Calculations on Sc2Ag2Ti2Se5S3 (space group #8) with TM (remark: doubtful: it includes the strain energy of another functional's geometry) yield an enthalpy of mixing ΔH_mix from the Imma end members ScAgTiS4 and ScAgTiSe4 of 6.577 meV/atom.